Calculated properties

Q: What does r2SCAN+D3(BJ) give for a neutral tellurium vacancy defect in Mg$_{2}$TeO$_{5}$ (space group #15) (48-atom supercell, referenced to the pure elements)?
A: The formation energy is 13.32 eV.

Q: What does r²SCAN give for a neutral tantalum-on-ruthenium antisite defect (next to 10 Ru and 2 Ta) in Ru$_{5}$Ta (space group #15) (in the ruthenium-rich limit, using a cell of 36 atoms)?
A: The formation energy is 0.06 eV.

Task: estimate the r2SCAN+D3(BJ) result for neutral oxygen at an interstitial site in GaIn$_{7}$Se$_{6}$S$_{2}$ (space group #6) (32-atom supercell, referenced to the pure elements).
Answer: formation energy -2.36 eV

Q: What does PBEsol give for a neutral platinum vacancy defect (site 1 of 4) in BiPt$_{9}$Hf$_{2}$ (space group #123) (24-atom supercell, referenced to the pure elements)?
A: The formation energy is 0.47 eV.

Q: What does WC give for a neutral H interstitial in Pb4SnS4Se (space group C2/m) (30-atom cell, from the pure elements) (remark: doubtful: it includes the strain energy of another functional's geometry)?
A: The formation energy is 1.11 eV.

Task: estimate the AM05 result for a neutral gold-on-silver antisite defect in Ag$_{3}$AuBa$_{8}$ (space group #166) (24-atom supercell, referenced to the pure elements) (remark: doubtful: it includes the strain energy of another functional's geometry).
Answer: formation energy -1.05 eV

Task: estimate the PBEsol result for a neutral native silver interstitial in BiAg$_{4}$Ba$_{2}$As$_{3}$ (space group #115) (30-atom supercell, referenced to the pure elements).
Answer: formation energy 1.43 eV

Q: What does optPBE-vdW give for a neutral Mo vacancy (site 1 of 3) in Ta3Mo3C4 (space group P4mm) (40-atom cell, from the pure elements) (remark: doubtful: it includes the strain energy of another functional's geometry)?
A: The formation energy is 2.60 eV.

Q: What does vdW-DF-cx give for a neutral Zr vacancy (site 1 of 2) in Zr2InS4 (space group P2/m) (28-atom cell, from the pure elements) (remark: doubtful: it includes the strain energy of another functional's geometry)?
A: The formation energy is 4.24 eV.

Q: What does r²SCAN give for a neutral aluminum-on-gold antisite defect in AlAuSr$_{2}$ (space group #160) (52-atom supercell, referenced to the pure elements)?
A: The formation energy is 1.21 eV.

Q: What does r2SCAN+D3(BJ) give for a neutral oxygen vacancy defect (site 2 of 3) in Ti$_{2}$LaBaO$_{6}$ (space group #123) (30-atom supercell, referenced to the pure elements)?
A: The formation energy is 6.04 eV.

Q: What does HSE06+D3(BJ) give for a neutral sulfur vacancy defect in TiHfS$_{2}$Se$_{2}$ (space group #12) (36-atom supercell, referenced to the pure elements) (remark: doubtful: it includes the strain energy of another functional's geometry)?
A: The formation energy is 3.82 eV.

Q: What does PBEsol give for a neutral vanadium vacancy defect (6-fold site) in TaVC$_{2}$ (space group #143) (36-atom supercell, referenced to the pure elements)?
A: The formation energy is 5.46 eV.

Task: estimate the PET-OMat-S (machine-learned potential) result for a neutral native scandium interstitial in Sc$_{8}$N$_{5}$ (space group #166) (in the scandium-rich limit, using a cell of 52 atoms).
Answer: formation energy 4.93 eV

Task: estimate the r2SCAN+D3(BJ) result for a neutral O interstitial in HfTi3VN5 (space group Cm) (30-atom cell, from the pure elements).
Answer: formation energy 1.22 eV

Task: estimate the r2SCAN+rVV10+SOC result for a neutral selenium vacancy defect (next to 1 Cd, 2 Pb and 3 Sn) in Sn$_{2}$CdPbSe$_{4}$ (space group #2) (32-atom supercell, referenced to the pure elements) (remark: doubtful: it includes the strain energy of another functional's geometry).
Answer: formation energy 2.14 eV